Simulation summary

Formula  Symmetry  System  Method  Remark  Result
CNC(CH₂)NC adsorbed on the Ru(0001) surface precovered with 3.9 × 10^14 CN/cm²  -  simulation cell of 1.02 nm² in the surface plane  r2SCAN+rVV10//rev-vdW-DF2  the same calculation in rev-vdW-DF2 missed its lab check on clean surfaces; the layer rearranges into a higher form than its reference, and a lower one may exist  energy of formation from CH$_4$(g), NH$_3$(g) and H$_2$(g) 6.52 eV; change in adsorption energy relative to the clean surface (positive = weaker binding) 0.68 eV
gas-phase dissociation MnMe(CO)2⁺ → Mn(CO)2⁺ + CH3  -  -  ωB97M-V//ωB97X-D3(BJ)  not checked against measurements  energy change on dissociation at 0 K 2.22 eV
amorphous Si$_3$N$_4$ with 4.3×10¹⁴ cm⁻² NH$_2$ and 4.3×10¹⁴ cm⁻² NH  -  reaction [C2H3O2]* + MoOF4 → F* + [C2H3O2]MoOF3 at a full inhibitor layer of acetic acid (bound by AcOH + NH2* → C2H3O2* + NH3; 4.3 per nm²), less one molecule per cell,, at a gas pressure of 10 Pa, in a 1.16 nm² simulation cell  transition-state theory on rev-vdW-DF2//r2SCAN+rVV10  not checked against measurements; from a constrained structure, not a true saddle; its edge-sharing tetrahedra may be unusually reactive; one patch of a glass that a learned potential made; the slab has a lower form; with estimated vibrations  base-10 logarithm of the unimolecular rate constant from the adsorbed state in s⁻¹ at 400 °C -0.2
clean Si(100)-p(2×2) surface with asymmetric dimers  -  S atom (bonded to C, and to Si of the surface) of intact adsorbed COS, areal coverage of 0.85 per square nanometer  PBEsol ΔSCF on r2SCAN+rVV10 geometries  not checked against measurements; partly dissociated, with a bond stretched by over 18%  S 2p3/2 core-level shift with respect to C-bound S in gaseous COS -3.89 eV
gaseous Sn(NHMe)4⁻  -  doublet, anion of: tetrakis(methylamido)tin  ωB97X-D3(BJ)  -  Hirshfeld atomic charge of Sn 0.37 e; least positive Hirshfeld charge on one methylamido ligand -0.35 e; most positive Hirshfeld charge on one methylamido ligand -0.34 e; integrated spin density on the Sn atom (Hirshfeld partitioning) 0.47; lowest Hirshfeld spin population on one methylamido ligand 0.02; highest Hirshfeld spin population on one methylamido ligand 0.24
charge-compensated Mg-doped tetragonal HfO$_2$ (P42/nmc) with Mg on 9.38% of cation sites and vacancies on 4.69% of O sites  -  zero pressure, one Hf$_{29}$Mg$_3$O$_{61}$ SQS  HSE06  not checked against measurements; the tetragonal cell is distorted, and is tetragonal only on average; nearer to cubic than to tetragonal  calculated E$_g$ (counting any defect levels) 5.99 eV
interstitial F impurity at the asymmetric Σ75 grain boundary (3 -4 0)/(2 -11 10) of bcc Mo, misorientation angle 52.2°  -  site ranked 1 of 129 by stability with a machine-learned interatomic potential (1 = most stable), 0.67 solute atoms/nm²  RPBE  not checked against measurements  segregation energy relative to the most stable bulk Mo site (negative = bound) -2.85 eV
amorphous HfO$_2$ with 6.7 OH/nm²  -  reaction Hf(NMe2)4 → HfC8H24N4(H)* (in which the surface's O-H bond parts, with what it took from the surface in brackets; Hf(NMe2)4 = tetrakis(dimethylamido)hafnium) at a full inhibitor layer of chlorotrimethylsilane (bound by SiMe3Cl + H* → SiC3H9* + HCl; 2.5 per nm²), less one molecule per cell,, at a gas pressure of 10 Pa, in a 1.19 nm² simulation cell  transition-state theory on HSE06-D3(BJ)//r2SCAN+rVV10  not checked against measurements; one patch of a glass that a learned potential made; with estimated vibrations  base-10 logarithm of the unimolecular rate constant from the adsorbed state in s⁻¹ at 250 °C 7.1
clean Cu(100)  -  ordered monolayer of the thiol C10H5F17S (R-SH → RS* + ½ H2, R = 1H,1H,2H,2H-perfluorodecyl), 1-molecule cell, 3.16 molecules/nm²  BEEF-vdW on rev-vdW-DF2 geometries  not checked against measurements; without the metal adatoms that real thiolates bind  monolayer formation energy per molecule from the uncoated substrate and the vapor (negative values favorable) -1.86 eV
gas-phase reaction MoOCl4 + H2 → Mo(O)HCl3 + HCl  -  -  transition-state theory on r2SCAN-D4//PBE0-D3(BJ)  not checked against measurements  log10 k$_{eff}$ (s⁻¹) per molecule at 100 Pa co-reactant pressure and 200 °C -10.0; log10 k$_{eff}$ (s⁻¹) per molecule at 100 Pa co-reactant pressure and 300 °C -7.6; log10 k$_{eff}$ (s⁻¹) per molecule at 100 Pa co-reactant pressure and 400 °C -5.8
Si (Fd-3m) substitutionally doped with 1.5×10²¹ cm⁻³ Ga (3.12 at.%)  -  regularly spaced neutral dopants, constrained to the pristine r2SCAN cell, no SO coupling  LAK on r2SCAN geometries  not checked against measurements  number of free holes per dopant atom 1
Pt  Fm-3m  Sb on Pt's site at the intrinsic stacking fault on (111)  r2SCAN  -  Bader charge on Sb at the site closest to the fault plane 1.10 e; nearest-neighbour distance of Sb at the site closest to the fault plane 2.802 Å; Bader charge on Sb in the bulk-like region far from the fault 1.14 e; d$_{NN}$(Sb) far from the fault 2.795 Å; V$_{rel}$ (far from the fault) 4.3 Å^3
Ta  #229  freestanding [100]-oriented nanowire, 0.79 nm in diameter,, 9 atoms per unit cell, T = 300 K, transport along the wire axis  PBEsol + non-self-consistent spin-orbit coupling on rescaled r2SCAN geometries  not checked against measurements; functionals differ widely on its moments; its moments gain little, and may vanish with more k-points  ballistic Landauer conductance 10.2 G₀; Sharvin conductance per unit area 1.64 ×10¹⁵ S/m²; ballistic conductance per unit area relative to bulk 0.879; conductivity ratio σ/σ$_{bulk}$ assuming equal, constant relaxation times 0.642
Ge(SiH$_3$)(OH)$_2$-SiH$_3$ + HF$_2$⁻ + NH$_4$⁺ reaction (aqueous, Ge-Si cleavage, SiGe cluster model)  -  extra explicit H2O: 3, etchant: 1 mol/L, preassociated, mechanism: associative  ωB97M-V/C-PCM//B3LYP-D4  this method missed its lab check; the change with temperature is unreliable; ωB97M-V's barriers for Ge and SiGe are far above those from measured etch rates  log10 of the reaction rate per bond in 1/s from the Eyring equation at 80 °C with the preassociated etchant complex at 1 M -8.3
B2 MgPd  -  r2SCAN-relaxed structure  HSE06  the lattice has imaginary phonons at 295 K in one or more functionals  product of bulk resistivity and electron mean free path, ρ₀λ, for constant mean free path 8.10 ×10⁻¹⁶ Ω m²
combined attack of HF and H$_3$O⁺ on a Si(OSiH$_3$)F$_2$-OSiH$_3$ cluster representing SiO$_2$ with Si–O bond rupture in aqueous medium  -  extra explicit H2O: 3, etchant: 1 mol/L, preassociated, mechanism: associative  ωB97M-V/C-PCM//B3LYP-D4  this method missed its lab check; the change with temperature is unreliable  log10 of the reaction rate per bond in 1/s from the Eyring equation at 80 °C with the preassociated etchant complex at 1 M 0.8
HfF(OH)$_2$⁺ + OH + 2e⁻ channel in electron ionization of gas-phase HfF(OH)$_3$  -  -  PBE0-D3(BJ)//ωB97X-D3(BJ)  not checked against measurements  thermochemical reaction threshold ΔE(0 K) 12.43 eV
Ge-I  -  vacancy neighboring an interstitial hydrogen atom, at the measured lattice, charge -3, C3v symmetry, local vibrational mode: the highest of 2, mainly a stretch of Ge-H  r2SCAN  the cell may be too small  fractional contribution of the defect's hydrogen atom to the kinetic energy of the mode 0.99; angle between ⟨111⟩ and the displacement of the defect H atom 0 °
InGaZnO$_4$ quenched into the amorphous state at 3 K ps⁻¹  -  Zn atom (bonded to 4 O; 3.47 Å from the defect) at an O vacancy (charge +2; the missing O was bonded to 1 In, 1 Ga and 1 Zn; nearest metals Zn at 2.3 Å, Zn at 2.8 Å, Ga at 3.0 Å, Ga at 3.0 Å and In at 3.2 Å)  HSE06 on r2SCAN geometries  such values missed their lab check; a learned potential made the glass  QCC C_Q for Zn-67 22.5 MHz
clean Si(001)-2×1 with a single Sb atom at the nearest non-bonded equivalent surface site  -  reaction SiH4(g) → SiH3* + H* (dissociative adsorption) at the two atoms of one dimer (bare Si and bare Si), slab model with a 2.36 nm² lateral cell  rev-vdW-DF2//r2SCAN+rVV10  r2SCAN+rVV10 missed its lab check on barriers  activation energy from the adsorbed state 0.30 eV; E$_{TS}$ relative to separated reactants -0.02 eV; activation energy of the reverse reaction 2.07 eV; overall kinetic barrier (largest cumulative energy climb between any state and a later one) 0.30 eV
amorphous SiO$_2$ with 4.1 OH/nm²  -  band of the bend of OH bonded to Si (the 3rd highest in wavenumber of 4 such; one mode per cell) at the reacting site after the step O-H* + O-MoCl4* → (O)2MoCl3* + HCl (earlier: MoCl5 binds at O-H and loses Cl as HCl), computational cell 1.5 nm² in area  rev-vdW-DF2  such values missed their lab check in r2SCAN+rVV10; one small patch, and a learned potential made the glass; the product may have lower forms  harmonic frequency 834 cm-1
Al(CH$_3$CH(CH$_2$)CH$_3$)2I* → Al(CH$_3$CH(CH$_2$)CH$_3$)2* + I* on the Al-terminated Al$_3$Ti(110) surface  -  -  RPBE//rev-vdW-DF2  this method puts whole depositions too far uphill  reaction energy with each species adsorbed separately -0.36 eV
cyclo[CH(O)CHCH$_2$CH$_2$CHCH]_ad + O_ad → cyclo[CH(O)CHCH$_2$CHCHCH]_ad + OH_ad on the (111) surface of Ir  -  -  r2SCAN+rVV10//rev-vdW-DF2  not checked against measurements  reaction energy with each species adsorbed separately -0.49 eV
isolated slab of 8 cation layers cleaved from bulk α-Al$_2$O$_3$ (corundum, R-3c) along the (01-12) plane  -  hkl in the 4.8 × 4.8 × 13.0 Å cell setting, 1 H$_2$O/24 Å² adsorbed on each face  r2SCAN+rVV10  this method missed its lab check  surface formation energy (mean of both faces, relative to the crystal and free H2O at 0 K) 1.01 J/m^2; ΔE$_{ads}$ per H$_2$O vs. the bare slab (exothermic if negative) -1.786 eV
acid dissociation C$_2$H$_9$N$_2$⁺ ⇌ C$_2$H$_8$N$_2$ + H⁺ in water  -  ligand, in any protonation state: ethylenediamine  ωB97M-V/C-PCM//B3LYP-D4 with no outer waters and a literature proton hydration energy  the same calculation in ωB97M-V/SMD missed its lab check  dissociation constant (pKa, 25 °C) 8.1
Al$_3$Ir  #194  off-center substitutional Cl at the Al site, crystallographic Al site with multiplicity 2 and Wyckoff letter b  PBEsol + defect scattering theory  not checked against measurements; the lattice has imaginary phonons in one or more functionals  direction-averaged residual resistivity per atomic percent in the dilute limit 87.5 μΩ cm per at.%
the reaction Si2H6* → 2 SiH3* on Si-terminated TiSi(210) (axes b < c < a)  -  -  rev-vdW-DF2  this method missed its lab check; an adsorbate has partly split  activation energy from the adsorbed reactant 0.55 eV
N on O's site in amorphous In-Ga-Zn oxide (In:Ga:Zn = 1:4:1)  -  at an O site originally bonded to Ga at 1.83 Å, Ga at 1.87 Å, Ga at 1.97 Å  DD-PBE0  a learned potential made the glass; not checked against measurements, and a related check on crystals missed; a single hole may be bound too weakly; one site in one model  effective electron correlation energy (U) -0.06 eV
Hf$_{0.5}$Zr$_{0.5}$O$_2$ in the polar orthorhombic Pca2_1 structure with Y replacing 12.5% and Ti replacing 6.25% of the cations, charge-balanced by vacancies on 3.12% of the O sites  -  zero stress, single Hf$_{13}$Zr$_{13}$Y$_4$Ti$_2$O$_{62}$ SQS, single domain, axis 1 ∥ long axis, axis 3 ∥ P (fluorite reference)  HSE06  not checked against measurements; the polar phase is strongly distorted  piezoelectric modulus e$_{33}$ -0.53 C m⁻²; piezoelectric modulus e$_{31}$ -0.77 C m⁻²; piezoelectric modulus e$_{32}$ -0.56 C m⁻²; piezoelectric modulus e$_{15}$ 0.01 C m⁻²; piezoelectric modulus e$_{24}$ 0.70 C m⁻²
Sb adatom on free-standing 1H-MoS$_2$ monolayer with a θ = 21.8° 5-7 tilt GB featuring Mo-Mo bonds  -  -  RPBE on r2SCAN+rVV10 geometries  the same calculation in r2SCAN+rVV10 missed its lab check; the saddle is unconfirmed  ΔE$_{TS}$ for atom permeation, referenced to the gas-phase atom 1.42 eV; ΔE$_{TS}$ for passing through the sheet (ref. adatom on pristine sheet) 1.22 eV
amorphous In-Zn-O with In:Zn = 2:1  -  Zn atom (neighbours O at 1.93, 2.01, 2.03, 2.11 and 2.38 Å; H at 1.89 Å; nearest metal Zn at 2.76 Å; 1.89 Å from the defect) at interstitial H (charge 0; as H on metal; nearest metals Zn at 1.8 Å, Zn at 1.9 Å, Zn at 2.4 Å, In at 2.6 Å and In at 2.9 Å)  LAK on r2SCAN geometries  a learned potential made the glass; the structure isn't a minimum in HSE06; the isotropic part lacks core polarization; this form is never the stable one in HSE06  ⁶⁷Zn isotropic hf coupling -32.1 MHz; ⁶⁷Zn hyperfine principal value (smallest in magnitude) -21.2 MHz; ⁶⁷Zn hyperfine principal value (intermediate in magnitude) -30.8 MHz; zinc-67 principal hyperfine parameter A of largest magnitude -44.2 MHz
second intermediate in the aqueous cleavage of the Si-O bond of Si(OH)3-OGe(OH)3 (a cluster model of SiGe's oxide) by acid hydrolysis with H3O⁺  -  3 further explicit waters, etchant at 1 mol/L, associative path; at this point: adduct  B3LYP-D4/C-PCM  -  r(Si–O_leaving) 1.954 Å